Simulation summary

Cd2 S1 Se2 Zn1 in Cmc2$_1$, orthorhombic by DFT (r2SCAN) => r2SCAN-calculated ε$_{inf}$ 6.04